Simulation summary

r²SCAN+D3(BJ) run on Zn3Sn2CaO6 (space group P4mm, No. 99) finished: density = 5.051 g/cm3, average nearest-neighbour interatomic distance = 2.084 Å, lattice parameter along the a axis = 3.896 Å, c-axis lattice parameter = 12.34 Å, average Ca-site bond length (4 nearest neighbors) = 2.219 Å